DFT results

compound  method  interface energy per unit area [J m⁻²]
Ta/CdS(101̄0) interface  r²SCAN  -0.25
TaGe₂/β-Ga₂O₃(2̄01) interface  r²SCAN  0.72